First-principles data

[rev-vdW-DF2] Ir4Pt5 (I4/mmm): electronic DOS in a window of about ±0.4 eV centered on the Fermi energy = 1.388 states/eV per atom
[r2SCAN] BaBi4O6Br2 (I4/mmm), neutral Bi vacancy (site 2 of 2), 26-atom cell: electronic DOS in a window of about ±0.4 eV centered on the Fermi energy = 0.133 states/eV per atom
[r²SCAN+SOC] Hf3Zr3In (P63/m), neutral Hf-on-In antisite, 28-atom cell: electronic DOS in a window of about ±0.4 eV centered on the Fermi energy = 0.921 states/eV per atom
[SG4] Ru₂NiAg (Cmmm, no. 65), substitutional In on the Ru site, 1-in-18 replacement: electronic DOS in a window of about ±0.4 eV centered on the Fermi energy = 1.363 states/eV per atom